{"compound": "(100)-oriented Zn3Se2Te surface", "space_group": "I-4m2, No. 119", "system": "4.1 Å film", "method": "GGA-PBEsol", "E_surf [J/m^2]": 0.3}
{"compound": "(100)-oriented CaNiSiGe2 surface", "space_group": "I4mm, No. 107", "system": "6.3 Å film", "method": "HSE", "remark": "doubtful: it includes the strain energy of another functional's geometry", "E_surf [J/m^2]": 0.9}
{"compound": "InGa3N2As2", "space_group": "R3m", "system": "(11-20) surface, 5.4 Å film", "method": "r²SCAN", "E_surf [J/m^2]": 0.3}
{"compound": "(010)-oriented Ca2AgCu2 surface", "space_group": "C2/c, No. 15", "system": "11.1 Å film", "method": "PET-MAD-S 1.6 (machine-learned potential)", "E_surf [J/m^2]": 0.9}